DFT results

formula  space group  system  method  remark  result
TaNbMo8  P4/m, no. 83  -1% biaxial strain in the (100) plane  CHGNet 0.3.0 (machine-learned potential)  -  E_strained − E_unstrained 1.778 meV atom⁻¹; mean biaxial stress (tension positive) -1.697 GPa
Y4Ag3Zn  P4/mmm, no. 123  -  DFT (LDA)  doubtful: it includes the strain energy of another functional's geometry  ΔHf -0.34 eV/atom
C12H10Cl2ZnN2O4  P-1, no. 2  -  SevenNet-l3i5+D3(BJ) (machine-learned potential)  -  G_VRH 7.99 GPa; Young's modulus (Voigt–Reuss–Hill average) 21.57 GPa; Poisson's ratio (Voigt–Reuss–Hill average) 0.349
NbCoSi  R-3m, no. 166  -  DFT-r2SCAN  -  atomic volume 15.1 Å³ per atom
ReF6  R-3, no. 148  on the lattice of MnF6  rVV10  -  calculated electronic band gap 0.00 eV
Co3Ga  Pm-3m, no. 221  +2% biaxial strain in the (001) plane  DFT-PBEsol  -  atomic volume 11.1 Å³ per atom
Ta5Nb3  P4/mmm, no. 123  +1.5% biaxial strain in the (001) plane  DFT-r2SCAN  -  calculated electronic band gap 0.00 eV
SrRuFeP2  I-4m2, no. 119  -  DFT-PBEsol  -  atomic volume 16.9 Å³ per atom